First-principles data

formula & system & theory & remark & result \\
\hline
non-crystalline In–Ga–Zn oxide with [In]:[Ga]:[Zn] = 2:1:3 & 90 O atoms, undefected host, quenched structure no. 3 & LAK on r²SCAN geometries & such values missed their lab check; a learned potential made the glass & mean size of the quadrupole coupling C_Q of ¹⁷O (over all) 2.95 MHz; mean size of the quadrupole coupling C_Q of ¹⁷O (over the 32 bonded to 3 metals) 4.15 MHz; mean size of the quadrupole coupling C_Q of ¹⁷O (over the 57 bonded to 4 metals) 2.29 MHz \\
amorphous oxide of In and Zn in the atomic ratio 2:1 & 96 O atoms, undefected host, quenched structure no. 8 & r²SCAN with semicore states & such values missed their lab check; a learned potential made the glass & mean size of the quadrupole coupling C_Q of ¹⁷O (over all) 2.82 MHz; mean size of the quadrupole coupling C_Q of ¹⁷O (over the 23 bonded to 3 metals) 4.49 MHz; mean size of the quadrupole coupling C_Q of ¹⁷O (over the 73 bonded to 4 metals) 2.30 MHz \\
amorphous In-Zn oxide (In:Zn = 1:5) & 78 O atoms, defect-free, quenched sample 5 & r²SCAN with semicore states & such values missed their lab check; a learned potential made the glass & mean size of the quadrupole coupling C_Q of ¹⁷O (over all) 2.35 MHz; mean size of the quadrupole coupling C_Q of ¹⁷O (over the 6 bonded to 3 metals) 3.49 MHz; mean size of the quadrupole coupling C_Q of ¹⁷O (over the 65 bonded to 4 metals) 2.32 MHz; mean size of the quadrupole coupling C_Q of ¹⁷O (over the 7 bonded to 5 metals) 1.61 MHz \\